Simulation summary

Mn-for-Al substitution at the Σ7 [-111] (321) symmetrical tilt GB of NiAl (CsCl prototype), 1.09 at/nm² of solute by DFT-PBEsol (remark: not checked against measurements) → segregation energy from the same sort of site in bulk NiAl (negative if bound) (most stable site) -0.10 eV